La2IrAu3Ge4 (space group P4mm) by r2SCAN meta-GGA -> DOS(E_F) (with SOC) 0.34 per eV per atom
HfTi5Al3 (space group P63/mcm) by r2SCAN meta-GGA -> DOS(E_F) (with SOC) 1.00 per eV per atom, spin-orbit-corrected cohesive energy E_coh 4.78 eV/atom
Ba3P3I2 (space group Pnma) by r²SCAN+rVV10 -> DOS(E_F) (with SOC) 0.17 per eV per atom
MgGaSb (space group #62) by r2SCAN meta-GGA -> DOS(E_F) (with SOC) 0.07 per eV per atom
FePd6Pt3 (space group #11) by r2SCAN meta-GGA -> DOS(E_F) (with SOC) 1.05 per eV per atom
NpRuSbH2 (space group #63) by r2SCAN meta-GGA -> DOS(E_F) (with SOC) 0.36 per eV per atom
TaMoFe4 (space group #164) by r2SCAN meta-GGA -> DOS(E_F) (with SOC) 0.78 per eV per atom
Y6Ru5Pt (space group #71) by r2SCAN meta-GGA -> DOS(E_F) (with SOC) 0.51 per eV per atom, spin-orbit-corrected cohesive energy E_coh 5.49 eV/atom
NiPt5 (space group #123) by r2SCAN meta-GGA -> DOS(E_F) (with SOC) 1.14 per eV per atom, spin-orbit-corrected cohesive energy E_coh 5.10 eV/atom
La2Ni4CuSb3 (space group #115) by r2SCAN meta-GGA -> DOS(E_F) (with SOC) 0.46 per eV per atom
La2CoSb4 (space group P-4m2) by r²SCAN+rVV10 -> DOS(E_F) (with SOC) 0.40 per eV per atom
TiTaB4 (space group P6/mmm) by r2SCAN meta-GGA -> DOS(E_F) (with SOC) 0.23 per eV per atom, spin-orbit-corrected cohesive energy E_coh 7.08 eV/atom
Pt15Zn4Sn (space group #123) by r2SCAN meta-GGA -> DOS(E_F) (with SOC) 0.87 per eV per atom
CoRhPt2 (space group #123) by r2SCAN meta-GGA -> DOS(E_F) (with SOC) 0.90 per eV per atom, spin-orbit-corrected cohesive energy E_coh 5.14 eV/atom
ZrNiRhIr (space group #47) by r2SCAN meta-GGA -> DOS(E_F) (with SOC) 0.79 per eV per atom, spin-orbit-corrected cohesive energy E_coh 6.10 eV/atom
Li2CeThSe4 (space group #10) by r2SCAN meta-GGA -> DOS(E_F) (with SOC) 0.55 per eV per atom
MnPtZn2 (space group #59) by r2SCAN meta-GGA -> DOS(E_F) (with SOC) 0.29 per eV per atom, spin-orbit-corrected cohesive energy E_coh 3.31 eV/atom
BaNiIrP2 (space group I-4m2) by r2SCAN meta-GGA -> DOS(E_F) (with SOC) 0.65 per eV per atom
Sr2RhIr (space group Amm2) by r2SCAN meta-GGA -> DOS(E_F) (with SOC) 0.49 per eV per atom
Ag5AuSn (space group #15) by r2SCAN meta-GGA -> DOS(E_F) (with SOC) 0.29 per eV per atom
Ta4Nb3 (space group #166) by r2SCAN meta-GGA -> DOS(E_F) (with SOC) 1.28 per eV per atom, spin-orbit-corrected cohesive energy E_coh 7.02 eV/atom
Ir3Zn8 (space group #12) by r2SCAN meta-GGA -> DOS(E_F) (with SOC) 0.25 per eV per atom, spin-orbit-corrected cohesive energy E_coh 3.04 eV/atom
RbCu2SnF8 (space group P-1) by r²SCAN+U -> DOS(E_F) (with SOC) 0.28 per eV per atom
FePt3Cu2 (space group #65) by r2SCAN meta-GGA -> DOS(E_F) (with SOC) 0.38 per eV per atom, spin-orbit-corrected cohesive energy E_coh 4.89 eV/atom